| Crystal | Space group | System | Functional | Density of states within about 0.4 eV of the Fermi level [states/eV per atom] |
|---|---|---|---|---|
| VRh<sub>2</sub>Ga | P4/mmm | point defect Au<sub>Rh</sub>, 1 out of 16 | MS-B86bl | 0.595 |